TASK gives substitutional tin (Sn_In) with additional hydrogen near the a-HfO2/a-In3GaZn2O8 heterointerface (within non-crystalline In3GaZn2O8, 1.5 Å from interface no. 1) (remark: one site in one model; the same calculation in HSE06 missed its lab check) a (+2/0) charge transition level above the VBM of amorphous In3GaZn2O8 of 1.94 eV.

r²SCAN predicts that an O vacancy near the interface of amorphous Al2O3 on amorphous In3GaZn2O8 (0.4 Å into the amorphous Al2O3 from interface 2) (remark: one site in one model; one charge is only metastable; includes a wider rearrangement of the stack; the same calculation in HSE06 missed its lab check) has a (+1/0) charge transition level above the VBM of amorphous In3GaZn2O8 of 1.21 eV.